DFT results

amorphous 5:1:6 indium-gallium-zinc oxide, Zn atom (bonded to 4 O; 2.75 Å from the defect) at an O vacancy holding two H (charge +2; as one H on metal and a hydroxyl; the missing O was bonded to 2 In and 1 Ga; nearest metals Ga at 1.8 Å, In at 2.3 Å, In at 2.4 Å, Zn at 3.4 Å and Zn at 3.7 Å)
functional: DFT-r2SCAN
remark: such values missed their lab check; a learned potential made the glass; the sign means little, as η is near 1
electric quadrupole interaction constant C_Q(⁶⁷Zn): 18.1 MHz
EFG tensor asymmetry: 0.91

amorphous 2:3:1 indium-gallium-zinc oxide, Zn atom (with a share of the trapped electrons; neighbours O at 1.92, 1.93 and 1.98 Å; nearest metal Ga at 2.32 Å; 4.32 Å from the defect) at interstitial H (charge -1; as a hydroxyl; nearest metals In at 2.6 Å, Ga at 2.8 Å, In at 2.9 Å, Ga at 3.0 Å and In at 3.1 Å)
functional: LAK on r2SCAN geometries
remark: such values missed their lab check; a learned potential made the glass; metals trap two of the electrons, and in HSE06 such forms are almost never as stable as charge +1; includes a lasting rearrangement of the glass; the sign means little, as η is near 1
electric quadrupole interaction constant C_Q(⁶⁷Zn): 9.2 MHz
EFG tensor asymmetry: 0.94

amorphous 3:2:1 indium-gallium-zinc oxide, Zn atom (bonded to 4 O; 2.55 Å from the defect) at interstitial H (charge +1; as a hydroxyl; nearest metals In at 2.5 Å, Zn at 2.5 Å, Zn at 2.8 Å, In at 2.9 Å and In at 3.0 Å)
functional: HSE06 on r2SCAN geometries
remark: such values missed their lab check; a learned potential made the glass
electric quadrupole interaction constant C_Q(⁶⁷Zn): 17.8 MHz

amorphous In-Zn oxide (In:Zn = 2:1), Zn atom (bonded to 4 O; 3.90 Å from the defect) at an O vacancy holding two H (charge 0; as two H on metals; the missing O was bonded to 4 In; nearest metals In at 1.7 Å, In at 2.4 Å, In at 2.4 Å, In at 2.8 Å and Zn at 3.7 Å)
functional: DFT-r2SCAN
remark: such values missed their lab check; a learned potential made the glass; includes a lasting rearrangement of the glass
electric quadrupole interaction constant C_Q(⁶⁷Zn): -14.1 MHz
EFG tensor asymmetry: 0.42

amorphous gallium zinc oxide with an atomic Ga:Zn ratio of 2:1, Zn atom (bonded to 4 O at 1.97 to 1.98 Å), quenched, defect-free, sample ID 8
functional: LAK on r2SCAN geometries
remark: such values missed their lab check; a learned potential made the glass
electric quadrupole interaction constant C_Q(⁶⁷Zn): -9.5 MHz

amorphous indium zinc oxide with an atomic In:Zn ratio of 1:2, Zn atom (bonded to 4 O; 3.19 Å from the defect) at interstitial H (charge -1; as H on metal; nearest metals Zn at 1.8 Å, In at 1.9 Å, In at 2.3 Å, Zn at 2.8 Å and Zn at 3.2 Å)
functional: HSE06 on r2SCAN geometries
remark: such values missed their lab check; a learned potential made the glass; usually not the lowest form at this charge; includes a lasting rearrangement of the glass
electric quadrupole interaction constant C_Q(⁶⁷Zn): 18.8 MHz

amorphous 1:3:6 indium-gallium-zinc oxide, Zn atom (with a share of the trapped electrons; neighbours O at 1.94, 1.96 and 2.09 Å; nearest metal Ga at 2.43 Å; 4.21 Å from the defect) at interstitial H (charge -1; as a hydroxyl; nearest metals Ga at 2.5 Å, Zn at 2.5 Å, In at 3.0 Å, In at 3.0 Å and Ga at 3.0 Å)
functional: HSE06 on r2SCAN geometries
remark: such values missed their lab check; a learned potential made the glass; it may ionize in a larger cell; metals trap two of the electrons, and in HSE06 such forms are almost never as stable as charge +1
electric quadrupole interaction constant C_Q(⁶⁷Zn): -16.2 MHz
EFG tensor asymmetry: 0.78

amorphous Ga-Zn oxide (Ga:Zn = 1:1), Zn atom (bonded to 4 O; to 5 O without the defect; 3.76 Å from the defect) at interstitial H (charge -1; as H on metal; nearest metals Ga at 1.5 Å, Zn at 2.1 Å, Ga at 2.7 Å, Zn at 2.9 Å and Ga at 3.1 Å)
functional: LAK on r2SCAN geometries
remark: such values missed their lab check; a learned potential made the glass; usually not the lowest form at this charge; includes a lasting rearrangement of the glass
electric quadrupole interaction constant C_Q(⁶⁷Zn): 44.2 MHz

amorphous gallium zinc oxide with an atomic Ga:Zn ratio of 1:2, Zn atom (bonded to 3 O; to 4 O without the defect; 2.20 Å from the defect) at an O vacancy (charge 0; the missing O was bonded to 1 Ga and 2 Zn; nearest metals Zn at 1.3 Å, Ga at 1.6 Å, Zn at 2.2 Å, Zn at 3.4 Å and Ga at 3.4 Å)
functional: DFT-r2SCAN
remark: such values missed their lab check; a learned potential made the glass
electric quadrupole interaction constant C_Q(⁶⁷Zn): 45.4 MHz
EFG tensor asymmetry: 0.79

amorphous indium zinc oxide with an atomic In:Zn ratio of 1:1, Zn atom (neighbours O at 1.85 and 1.94 Å; H at 1.58 Å; nearest metal Zn at 2.88 Å; 1.58 Å from the defect) at an O vacancy with one H 2.0 Å away (charge -1; as H on metal; the missing O was bonded to 1 In and 3 Zn; the metals nearest to the vacant site are In at 1.6 Å, Zn at 1.9 Å, Zn at 2.1 Å, Zn at 2.6 Å and Zn at 3.3 Å)
functional: HSE06 on r2SCAN geometries
remark: such values missed their lab check; a learned potential made the glass; it may ionize in a larger cell; metals trap two of the electrons, and in HSE06 such forms are almost never as stable as charge +1
electric quadrupole interaction constant C_Q(⁶⁷Zn): 55.3 MHz
EFG tensor asymmetry: 0.51

amorphous InGaZnO4 (cooled at 3 K/ps), Zn atom (bonded to 4 O at 1.96 to 2.03 Å), defect-free, quenched sample 6
functional: LAK on r2SCAN geometries
remark: such values missed their lab check; a learned potential made the glass
electric quadrupole interaction constant C_Q(⁶⁷Zn): 8.5 MHz

amorphous gallium zinc oxide with an atomic Ga:Zn ratio of 1:5, Zn atom (bonded to 4 O; 3.83 Å from the defect) at an O vacancy holding one H (charge -1; as H on metal; the missing O was bonded to 1 Ga and 3 Zn; nearest metals Ga at 1.7 Å, Zn at 1.8 Å, Zn at 2.3 Å, Zn at 2.6 Å and Zn at 3.1 Å)
functional: LAK on r2SCAN geometries
remark: such values missed their lab check; a learned potential made the glass; it may ionize in a larger cell; metals trap two of the electrons, and in HSE06 such forms are almost never as stable as charge +1; the sign means little, as η is near 1
electric quadrupole interaction constant C_Q(⁶⁷Zn): -21.7 MHz

amorphous indium zinc oxide with an atomic In:Zn ratio of 1:3, Zn atom (bonded to 4 O at 1.93 to 2.10 Å), quenched, defect-free, sample ID 6
functional: r2SCAN with semicore states
remark: such values missed their lab check; a learned potential made the glass
electric quadrupole interaction constant C_Q(⁶⁷Zn): 22.1 MHz

amorphous indium zinc oxide with an atomic In:Zn ratio of 1:5, Zn atom (bonded to 4 O at 1.95 to 2.10 Å), quenched, defect-free, sample ID 6
functional: LAK on r2SCAN geometries
remark: such values missed their lab check; a learned potential made the glass; the sign means little, as η is near 1
electric quadrupole interaction constant C_Q(⁶⁷Zn): 16.9 MHz

amorphous 2:1:3 indium-gallium-zinc oxide, Zn atom (bonded to 4 O; to 5 O without the defect; 2.85 Å from the defect) at an O vacancy holding two H (charge 0; as two H on metals; the missing O was bonded to 2 In and 2 Zn; nearest metals In at 2.2 Å, In at 2.2 Å, Zn at 2.4 Å, Zn at 3.1 Å and Zn at 3.1 Å)
functional: HSE06 on r2SCAN geometries
remark: such values missed their lab check; a learned potential made the glass
electric quadrupole interaction constant C_Q(⁶⁷Zn): -17.8 MHz

amorphous 1:1:4 indium-gallium-zinc oxide, Zn atom (bonded to 4 O and 1 H; to 4 O without the defect; 1.71 Å from the defect) at an O vacancy with one H 3.0 Å away (charge -1; as H on metal; the missing O was bonded to 1 In and 2 Zn; the metals nearest to the vacant site are In at 1.5 Å, Zn at 1.7 Å, Zn at 2.6 Å, Ga at 3.1 Å and Zn at 3.1 Å)
functional: DFT-r2SCAN
remark: such values missed their lab check; a learned potential made the glass; metals trap two of the electrons, and in HSE06 such forms are almost never as stable as charge +1; the sign means little, as η is near 1
electric quadrupole interaction constant C_Q(⁶⁷Zn): -11.4 MHz
EFG tensor asymmetry: 0.96